First-principles data

* Pm-3m YPt3(110) on Cmcm CaPtO3(110): r2SCAN+rVV10 (remark: this method failed a lab check: work of separation) work of separation 3.25 J m-2
* P42/mnm IrO2(101) on P-4m2 AlInAs2(100) [zincblende (110)]: r2SCAN+rVV10 (remark: this method failed a lab check: work of separation) work of separation 2.13 J m-2